Computed values

When the O atom (of those within 4 Å) whose 1s level changes most at an O vacancy holding two H (charge 0) in amorphous InGaZnO4 of low density (4.75 g/cm³) is calculated with LAK on r²SCAN geometries (remark: such values missed their lab check; a learned potential made the glass; some sites include a lasting rearrangement of the glass), the site-averaged magnitude of C_Q for ¹⁷O (10 sites) is 3.93 MHz, the smallest absolute ¹⁷O quadrupole coupling constant C_Q among 10 sites is 2.18 MHz, the ¹⁷O C_Q magnitude (max of 10 sites) is 4.98 MHz and the 1σ width of the distribution of oxygen-17 quadrupolar coupling (C_Q) magnitudes over 10 sites is 1.02 MHz.
We ran HSE06 on r²SCAN geometries on the O atom (of those within 4 Å) whose 1s level changes most at an O vacancy holding one H (charge +1) in amorphous mixed oxide of indium, gallium and zinc in the atomic proportions 1:3:6 (remark: such values missed their lab check; a learned potential made the glass; some sites include a lasting rearrangement of the glass) and found that its average absolute ¹⁷O quadrupole coupling constant C_Q for the 8 sites where O is bonded to 1 Ga and 3 Zn is 3.32 MHz and its average of abs(C_Q) for oxygen-17 over the 3 sites where it is bound to 1 In, 1 Ga and 2 Zn is 2.66 MHz.
When a hydroxyl's O at interstitial H (charge +1) in amorphous mixed oxide of indium, gallium and zinc in the atomic proportions 2:1:1 is calculated with r²SCAN (remark: such values missed their lab check; a learned potential made the glass; some sites aren't minima in HSE06; some sites include a lasting rearrangement of the glass), the average absolute ¹⁷O quadrupole coupling constant C_Q for the 3 sites where O is bonded to 1 In and 2 Zn is 4.48 MHz.
We ran LAK on r²SCAN geometries on the O atom (of those within 4 Å) whose 1s level changes most at an O vacancy (charge +2) in amorphous mixed oxide of indium, gallium and zinc in the atomic proportions 1:2:1 (remark: such values missed their lab check; a learned potential made the glass; some sites aren't minima in HSE06; some sites include a lasting rearrangement of the glass) and found that its site-averaged magnitude of C_Q for ¹⁷O (34 sites) is 4.00 MHz, its smallest absolute ¹⁷O quadrupole coupling constant C_Q among 34 sites is 1.36 MHz, its ¹⁷O C_Q magnitude (max of 34 sites) is 6.24 MHz, its 1σ width of the distribution of oxygen-17 quadrupolar coupling (C_Q) magnitudes over 34 sites is 1.38 MHz, its average absolute ¹⁷O quadrupole coupling constant C_Q for the 6 sites where O is bonded to 2 Ga and 1 Zn is 4.97 MHz and its average absolute ¹⁷O quadrupole coupling constant C_Q for the 3 sites where O is bonded to 2 Ga and 2 Zn is 3.58 MHz.
When the O atom (of those within 4 Å) whose 1s level changes most at an O vacancy (charge 0) in a-InGaO (In:Ga = 1:5) is calculated with LAK on r²SCAN geometries (remark: such values missed their lab check; a learned potential made the glass; some sites include a lasting rearrangement of the glass), the average absolute ¹⁷O quadrupole coupling constant C_Q for the 11 sites where O is bonded to 1 In and 2 Ga is 4.58 MHz.